{"formula": "InGaZnO4 in a low-density amorphous state at 4.75 g/cm³", "case": "O atom (bonded to 1 In and 2 Zn; 3.38 Å from the defect) at interstitial H (charge -1; as a hydroxyl; nearest metals Zn at 2.4 Å, In at 2.7 Å, Ga at 3.0 Å, Zn at 3.4 Å and Zn at 4.0 Å)", "xc": "r2SCAN", "remark": "such values missed their lab check; a learned potential made the glass; metals trap two of the electrons, and in HSE06 such forms are almost never as stable as charge +1; includes a lasting rearrangement of the glass", "NQCC C_Q for ¹⁷O [MHz]": 5.01, "EFG asymmetry parameter η": 0.32}